Computed values

When MgZnPt2O6 in R3 is calculated with B3PW91, the formation energy referenced to the R3c phases of MgPtO3 and ZnPtO3 is 1.790 meV/atom.